Q: What does DFT-PBEsol give for the (010) face of ordered Mg₀.₅Cd₀.₅S (No. 8) (4.1 Å film)?
A: The theoretical bandgap energy is 2.76 eV.

Task: estimate the DFT-PBEsol result for the (101) face of TiNb₄Ge₃ (No. 140) (6.7 Å film).
Answer: density of states N(E) averaged over approximately EF ± 0.2 eV 0.838 states/eV per atom